## CaTh4(AsO4)6 (P1)
HSE06 hybrid DFT results
computed energy band gap: 6.07 eV

## orthorhombic SbSF (Pna2₁)
HSE06 hybrid DFT results
computed energy band gap: 2.30 eV